Simulation summary

single Sb atom on defective monolayer h-BN (free-standing, single B vacancy) was studied in RPBE on r²SCAN+rVV10 geometries (remark: not checked against measurements; the top is a crossing of two electronic states; leaving the opening costs more), where its Eb for penetration through the sheet, from the landing site equals 6.15 eV. one Au adatom on 2% biaxially tensile-strained free-standing monolayer 1H-MoS2 with two S vacancies, one on each face, as near as they can be was studied in RPBE on r²SCAN+rVV10 geometries (remark: not checked against measurements; the top is a crossing of two electronic states; leaving the opening costs more), where its Eb for penetration through the sheet, from the landing site equals 2.40 eV. one cadmium atom on free-standing graphene with a six-atom hole (one ring) whose 6 rim atoms are replaced by oxygen was studied in HSE06+rVV10 on r²SCAN+rVV10 geometries (remark: not checked against measurements), where its Eb for penetration through the sheet, from the landing site equals 0.70 eV. one Co atom on free-standing pristine graphene, at 4% biaxial tension was studied in HSE06+rVV10 on r²SCAN+rVV10 geometries (remark: not checked against measurements), where its Eb for penetration through the sheet, from the landing site equals 4.80 eV. one Ga atom on free-standing monolayer 1H-MoS2 with O in place of one S of the upper face was studied in r²SCAN+rVV10 (remark: not checked against measurements), where its penetration barrier from above, relative to the landing site equals 5.32 eV and its penetration barrier from below, relative to the landing site equals 4.88 eV. Within r²SCAN+rVV10, one Ti atom on free-standing monolayer 1H-MoS2 with two neighbouring empty S columns (remark: not checked against measurements; leaving the opening costs more) is found to have an Eb for penetration through the sheet, from the landing site of 1.87 eV. single copper atom on free-standing graphene with a C monovacancy under a 6% biaxial tensile strain was studied in rev-vdW-DF2 on r²SCAN+rVV10 geometries (remark: not checked against measurements; leaving the opening costs more), where its Eb for penetration through the sheet, from the landing site equals 0.23 eV. Within rev-vdW-DF2 on r²SCAN+rVV10 geometries, single Re atom on suspended graphene with a hexavacancy (one C6 ring missing) whose 6 rim atoms are each saturated with one H (remark: not checked against measurements; a trap on the path costs more to leave; assumes that the spin changes freely) is found to have an Eb for penetration through the sheet, from the landing site of 0.33 eV. Within r²SCAN+rVV10, one In adatom on free-standing monolayer 1T-PtSe2 with one Pt vacancy (remark: not checked against measurements; may not be converged; a trap on the path costs more to leave; from below, a trap on the path costs more to leave; leaving the opening costs more) is found to have a penetration barrier from above, relative to the landing site of 0.36 eV and a penetration barrier from below, relative to the landing site of 1.02 eV. one Ag atom on a perfect, vacancy-free 1T-HfS2 ML sheet (freestanding) was studied in r²SCAN+rVV10 (remark: not checked against measurements; may not be converged), where its Eb for penetration through the sheet, from the landing site equals 3.38 eV. Within r²SCAN+rVV10, 1T-TiS2 monolayer, free-standing, with one top-side S point vacancy and one Sn atom (remark: not checked against measurements) is found to have a penetration barrier from above, relative to the landing site of 3.28 eV and a penetration barrier from below, relative to the landing site of 3.28 eV. single Ga atom on freestanding pristine monolayer 1H-WSe2 was studied in RPBE on r²SCAN+rVV10 geometries (remark: not checked against measurements), where its Eb for penetration through the sheet, from the landing site equals 3.87 eV. one Bi atom on free-standing graphene with a six-atom hole (one ring) whose 6 rim atoms each carry one F was studied in RPBE on r²SCAN+rVV10 geometries (remark: not checked against measurements; a trap on the path costs more to leave; the highest hop lies on one face, not in the crossing), where its Eb for penetration through the sheet, from the landing site equals 1.36 eV. Within HSE06+rVV10 on r²SCAN+rVV10 geometries, one Mg atom on ideal, vacancy-free freestanding monolayer graphene (remark: not checked against measurements) is found to have an Eb for penetration through the sheet, from the landing site of 10.87 eV. Within rev-vdW-DF2 on r²SCAN+rVV10 geometries, one Ru atom on a perfect, vacancy-free 1T-PtS2 ML sheet (freestanding) (remark: not checked against measurements; may not be converged; a trap on the path costs more to leave; assumes that the spin changes freely) is found to have an Eb for penetration through the sheet, from the landing site of 1.01 eV. single chromium adatom on suspended monolayer GaS without defects was studied in HSE06+rVV10 on r²SCAN+rVV10 geometries (remark: not checked against measurements), where its Eb for penetration through the sheet, from the landing site equals 1.27 eV and its penetration barrier through the sheet from the most stable site equals 1.13 eV. single Cr atom on defective monolayer h-BN (free-standing, single N vacancy) was studied in rev-vdW-DF2 on r²SCAN+rVV10 geometries (remark: not checked against measurements), where its penetration barrier from above, relative to the landing site equals 2.59 eV and its penetration barrier from below, relative to the landing site equals 2.59 eV. Within rev-vdW-DF2 on r²SCAN+rVV10 geometries, one Sb atom on free-standing pristine monolayer 1T-ZrS2 (remark: not checked against measurements) is found to have an Eb for penetration through the sheet, from the landing site of 2.75 eV. Within HSE06+rVV10 on r²SCAN+rVV10 geometries, 1T-HfSe2 monolayer, free-standing, with one top-side Se point vacancy and one Fe atom (remark: not checked against measurements; assumes that the spin changes freely) is found to have a penetration barrier from above, relative to the landing site of 1.22 eV and a penetration barrier from below, relative to the landing site of 1.22 eV. isolated Sr atom on defective free-standing ML 1H-MoS2 (one V_S, upper S sublayer) was studied in r²SCAN+rVV10 (remark: not checked against measurements; an electronic state is unsure; assumes that the spin changes freely), where its penetration barrier from above, relative to the landing site equals 9.23 eV and its penetration barrier from below, relative to the landing site equals 7.94 eV. one Ta atom on free-standing monolayer 1H-WSe2 with O in place of one Se of the upper face was studied in RPBE on r²SCAN+rVV10 geometries (remark: not checked against measurements; a trap on the path costs more to leave; from below, a trap on the path costs more to leave; the highest hop lies on one face, not in the crossing; assumes that the spin changes freely), where its penetration barrier from above, relative to the landing site equals 1.99 eV and its penetration barrier from below, relative to the landing site equals 0.03 eV. Within RPBE on r²SCAN+rVV10 geometries, one Ag atom on free-standing monolayer 1T-SnS2 with two S vacancies, one in each face and as close as they can be (remark: not checked against measurements) is found to have an Eb for penetration through the sheet, from the landing site of 0.65 eV and a penetration barrier through the sheet from the most stable site of 0.72 eV. Within r²SCAN+rVV10, isolated In atom on defective free-standing ML 1H-MoS2 (one V_S, upper S sublayer) (remark: not checked against measurements) is found to have a penetration barrier from above, relative to the landing site of 6.69 eV and a penetration barrier from below, relative to the landing site of 6.24 eV. Within HSE06+rVV10 on r²SCAN+rVV10 geometries, one Al atom on free-standing pristine hexagonal bilayer SiO2 (remark: not checked against measurements) is found to have an Eb for penetration through the sheet, from the landing site of 0.94 eV.